DFT results

[r2SCAN and r2SCAN+rVV10] La2Se2S [Cmc21, no. 36]: refractive indices for light polarised (along a) = 2.683, refractive indices for light polarised (along b) = 2.742, refractive indices for light polarised (along c) = 2.643
[r2SCAN meta-GGA] MoO3 [R3c, no. 161], evaluated at temperature T = 600 K: median free path (heat carriers) = 3.8 nm, median speed (heat carriers) = 3.0 km/s, median lifetime (heat carriers) = 1.2 ps
[r2SCAN meta-GGA] ZnBeSe2 [P3m1, no. 156], evaluated at temperature T = 300 K: frequency below which heat is carried in 100 nm grains (50%) = 83 cm-1, frequency below which heat is carried in 100 nm grains (90%) = 155 cm-1
[r2SCAN+rVV10] monoclinic GeAs [C2/m], at 300 K: lattice thermal conductivity = 14 W/(m K), isotopically pure lattice thermal conductivity = 15 W/(m K), lattice thermal conductivity in 100 nm grains = 6.8 W/(m K), lattice thermal diffusivity = 8.9 mm²/s, isochoric heat capacity = 1.63 MJ/(m³ K), heat capacity weighted anharmonic linewidth percent of frequency = 0.44